First-principles data

Compound	Case	Theory	Nearest-neighbor distance averaged over all atoms [angstrom]	Thickness excluding van der Waals radii [angstrom]	Unit-cell parameter a [angstrom]	Average distance from the Re site to its 6 nearest neighbors [angstrom]
ReSSe	2D slab	DFT-PBEsol	2.431	3.440	3.066	2.471